Calculated properties

orthorhombic YMn2AsN (space group Cmcm) | r2SCAN + SOC | orbital moments (spins along a, Mn): 0.011 μB | orbital moments (spins along b, Mn): 0.020 μB
rhombohedral CaMg3(CO3)4 (space group R32), at a temperature of 300 K | DFT (r2SCAN) | frequency below which heat is carried (50%): 102 cm-1 | frequency below which heat is carried (90%): 235 cm-1
tetragonal Ba5Sb2O2 (space group P4/mmm) | HSE06 + SOC | undoped carriers of each sign (300 K): 7.5e+12 per cm³
cubic Laves phase YCo2 (space group Fd-3m) | DFT (r2SCAN) | highest phonon frequency: 248 cm-1
tetragonal BiNp2N2 (space group I4/mmm) | DFT (r2SCAN) | nearest neighbours (Np–N): 2.25 Å | nearest neighbours (Bi–Np): 3.57 Å
Sc3HfCu2 (space group P4/mmm) | DFT (r2SCAN) | field gradient Vzz (Hf): 5.62 ×10²¹ V/m² | field gradient's asymmetry (Hf): 0.00 | quadrupole coupling size (Hf): 458 MHz | highest NQR line (Hf): 98.1 MHz
double perovskite Sr2InTaO6, Ni_Ta, under the most favorable growth conditions for the defect | r2SCAN with HSE06 band edges (remark: further charges may be stable) | formation energy with Fermi level in mid gap: 0.39 eV
orthorhombic sodium germanate (space group Cmc21) | DFT (r2SCAN) (remark: signs depend on the cell's orientation) | second-harmonic coefficient (d33): 0.03 pm/V
YOI on PbBi2Te4 | r2SCAN+rVV10 with HSE06 band edges | electron barrier from the lower sheet into the upper: 2.614 eV
tetragonal CaPd8Pt4 (space group I4/mmm) | DFT (r2SCAN) | field gradient Vzz (Pt): 2.50 ×10²¹ V/m² | field gradient's asymmetry (Pt): 0.13
monoclinic C16H14AuI3N2S4 (space group P21/m) | r2SCAN+rVV10 | field gradient Vzz (Au): -48.5 ×10²¹ V/m² | field gradient's asymmetry (Au): 0.46
tetragonal Li5Ce5Si4N12 (space group P-4b2) | r2SCAN shifted to the HSE06 gap | refractive index at long wavelengths: 2.27 | electronic permittivity: 5.16 | refractive index at 589 nm: 2.43 | birefringence at long wavelengths: 0.039 | birefringence at 589 nm: 0.068 | onset of direct absorption at 1 per μm: 2.38 eV
ZrIr2 (space group Fd-3m), 193Ir Mössbauer spectrum | DFT (r2SCAN) | quadrupole splitting (Ir): -3.30 mm/s | field gradient Vzz (Ir): -21.4 ×10²¹ V/m² | field gradient's asymmetry (Ir): 0.00
orthorhombic Pt2PdSi (space group Cmcm) | DFT (r2SCAN) | field gradient's asymmetry (Si): 0.21
monoclinic Cs6Br3Cl2 (space group C2/m) | r2SCAN+rVV10 shifted to the HSE06 gap | calculated onset above band gap: 0.20 eV | onset of direct absorption at 10 per μm: 0.94 eV | direct absorption at 589 nm: 5.0 per μm | efficiency of an ideal solar cell 0.5 μm thick by direct absorption: 14.6 %
V2CrGa (space group P4/mmm) | r2SCAN + SOC | orbital moments (spins along c, Cr): -0.005 μB | orbital moments (spins along a, Cr): -0.006 μB
TeO3 (space group C2/m) | r2SCAN+rVV10 | rms displacement at 298 K (Te, a): 0.065 Å | rms displacement at 298 K (Te, b): 0.065 Å | rms displacement at 298 K (Te, c): 0.096 Å | rms displacement at 298 K (O, a): 0.088 Å | rms displacement at 298 K (O, b): 0.088 Å | rms displacement at 298 K (O, c): 0.103 Å
triclinic Zr2ON2 (space group P1), O_N, lattice site 1a (0.49 0.8 0.52), growth environment most favourable for its incorporation | r2SCAN with HSE06 band edges | formation energy with Fermi level in mid gap: -0.76 eV
monoclinic Cu2CdGeSe2S2 (space group C2) | DFT (r2SCAN) | rms displacement at 298 K (S, a): 0.096 Å | rms displacement at 298 K (S, b): 0.100 Å | rms displacement at 298 K (S, c): 0.101 Å
hexagonal Y6MoSb2 (space group P-62m) | r2SCAN+rVV10 | universal anisotropy index: 0.37
hexagonal HfNb3S6 (space group P6322) | DFT (r2SCAN) | field gradient Vzz (Hf): -16.6 ×10²¹ V/m² | field gradient's asymmetry (Hf): 0.19 | quadrupole coupling size (Hf): 1355 MHz | highest NQR line (Hf): 289 MHz | field gradient Vzz (S): 1.81 ×10²¹ V/m² | field gradient's asymmetry (S): 0.21
orthorhombic ZrCrB4 (space group Cmmm) | r2SCAN + SOC | orbital moments (spins along a, Cr): -0.007 μB
tetragonal Zr2FeIr (space group P4/mmm) | r2SCAN + SOC | magnetic anisotropy constant: -0.85 MJ/m³ | magnetic anisotropy energy: -0.36 meV per magnetic atom
monoclinic K2Ag4S3 (space group C2/m) | r2SCAN + SOC (remark: The undoped crystal's own electrons and holes change the coefficient by 10 μV/K or more up to 10¹⁹ per cm³ at 600 K and up to 10¹⁹ at 900 K, and the second set's often at heavier doping and lower temperature too. Those values hang on the gap, and on giving electrons and holes the same relaxation time. r2SCAN usually makes a gap too narrow. HSE06 gives these bands a gap of 0.88 eV) | undoped Seebeck coefficient (900 K): 9 μV/K